1. Na2Hf3ZrN6 (Cm): DFT-r2SCAN mean bond length at the Hf site for 6-fold coordination 2.230 angstrom, mean bond length at the Zr site for 6-fold coordination 2.245 angstrom